crystal	space group	system	method	remark	result
CuAu-ordered copper indium sulfide	-	P(In) defect, 1/8 substitution	N12	doubtful: it includes the strain energy of another functional's geometry	substitutional energy 2.83 eV
alpha-rubidium telluride	No. 62	(001) surface, 10.9 Å slab	HSE06	-	theoretical E_g^dir 2.295 eV
calcium titanate-type magnesium aluminum oxide	-	Se(O) defect (next to 2 Al and 2 Mg), 1/40 substitution	vdW-DF-cx	-	theoretical width of the largest electronic gap close to E_F 3.503 eV; theoretical energy of the lowest unoccupied state relative to the highest occupied state 3.503 eV
monoclinic AlNbO4	C2/m	Hf substituting for Al, 12.5% Hf	HSE06	-	theoretical width of the largest electronic gap close to E_F 4.800 eV; theoretical energy of the lowest unoccupied state relative to the highest occupied state 0.000 eV
tetragonal ScNbPd14	No. 123	Pt(Pd) defect (site 2 of 5), 1/28 substitution	PBEsol	-	density of states N(E) averaged over approximately E_F ± 0.4 eV 1.008 states/eV per atom
tetragonal FeIr3Ga2	No. 123	(101) surface, 8.5 Å slab	optB88-vdW	-	magnetization M 0.63 μB per atom
monoclinic Cs2CaSe2	No. 15	V(Ca)^0 defect, supercell of 30 atoms	r2SCAN	-	maximum local spin moment 0.201 Bohr magnetons
tetragonal Ti3RuPd4	No. 123	(110) surface, 6.7 Å slab	HSE06	-	theoretical VBM–CBM gap 0.00 eV